DFT results

r2SCAN, for the best-conducting or the mean polarisation run on LaSnO in P4/nmm finished: photon energy at which transitions between bands give an ε2 of 1 for the best-conducting or the mean polarisation = 0.32 eV
r2SCAN, for the best-conducting or the mean polarisation run on InY3N in Pm-3m finished: photon energy at which transitions between bands give an ε2 of 1 for the best-conducting or the mean polarisation = 1.07 eV, energy of the lowest plasmon for the best-conducting or the mean polarisation = 0.71 eV
r2SCAN, for the best-conducting or the mean polarisation run on Bi3GeSe6 in R3 finished: photon energy at which transitions between bands give an ε2 of 1 for the best-conducting or the mean polarisation = 0.40 eV
r2SCAN, for the best-conducting or the mean polarisation run on Ba2TaNb4O9 in P4/mmm finished: photon energy at which transitions between bands give an ε2 of 1 for the best-conducting or the mean polarisation = 0.69 eV